Simulation summary

r²SCAN run on As1 Sc5 Se5 (space group C2/m) finished: electrons per atom (filled shells, Sc 3d) = 1.8, electrons per atom (filled shells, As 4s) = 1.6, band centre from the Fermi level (filled shells, As 4s) = -11.72 eV, electrons per atom (filled shells, As 4p) = 4.1, band centre from the Fermi level (filled shells, As 4p) = -3.52 eV, electrons per atom (filled shells, Se 4p) = 4.8
r²SCAN run on Am1 O12 Rb2 Te3 (space group R-3m) finished: electron density of states mass = 6.1 m_e, effective density of conduction states at 300 K = 3.7e+20 per cm³, distance to the next conduction band of its spin = 0.01 eV, hole mass = 9.0 m_e, hole density of states mass = 6.4 m_e, effective density of valence states at 300 K = 4.1e+20 per cm³
r²SCAN run on Al5C3N (space group P63mc) finished: electron mass (in the ab plane) = 0.29 m_e, electron mass (along c) = 0.81 m_e
r2SCAN+U+rVV10 run on InTi2I6 (space group C2) finished: mean electron mass = 6.50 m_e
r2SCAN+rVV10 run on Ag1 Cu1 Te3 Ti1 (space group C2/m) finished: elastic constant (C11) = 82.8 GPa, elastic constant (C12) = 32.3 GPa, elastic constant (C13) = 18.3 GPa, elastic constant (C22) = 89.4 GPa, elastic constant (C23) = 38.1 GPa, elastic constant (C33) = 91.4 GPa
r²SCAN run on RbNaSnF6 (space group P-31c) finished: nearest neighbours (Sn–F) = 1.98 Å, nearest neighbours (Na–F) = 2.30 Å, nearest neighbours (Rb–F) = 2.83 Å
r²SCAN run on Mg3 Pt2 Sn2 (space group P6_3/mmc) finished: states at Fermi level with spin-orbit coupling = 0.29 per eV per atom
r²SCAN run on Pt7 Ru1 (space group Fm-3m) finished: plasma frequency = 4.76 eV, rms Fermi velocity = 2.95 ×10⁵ m/s, resistivity times mean free path = 7.16 ×10⁻¹⁶ Ω m²
r²SCAN run on Zr5Ru4Pd (space group P4/mmm) finished: nearest neighbours (Zr–Ru) = 2.82 Å, nearest neighbours (Zr–Pd) = 2.92 Å
r²SCAN run on Ge1 O6 Rh1 Sb1 (space group P-31c) finished: electron density of states mass = 4.6 m_e, effective density of conduction states at 300 K = 2.5e+20 per cm³, distance to the next conduction band = 0.01 eV, hole mass = 2.7 m_e, hole density of states mass = 4.5 m_e, effective density of valence states at 300 K = 2.4e+20 per cm³
r2SCAN+rVV10 run on CdI2-type zirconium ditelluride finished: electrons per atom (filled shells, Zr 4d) = 2.8, electrons per atom (filled shells, Te 5s) = 1.8, band centre from the Fermi level (filled shells, Te 5s) = -11.11 eV, electrons per atom (filled shells, Te 5p) = 4.4, band centre from the Fermi level (filled shells, Te 5p) = -2.70 eV
r²SCAN run on Ge3 La2 Rh1 (space group Fmmm) finished: interband ε2 (3 eV) = 14, interband ε2 (5 eV) = 9.7